compound & space group & system & theory & lowest ω_opt(Γ) (< 0 if imaginary) [cm-1] \\
\hline
Sr5MgS6 & C2/m & -2.4% uniaxial strain along [010] & r2SCAN meta-GGA & 91.45 \\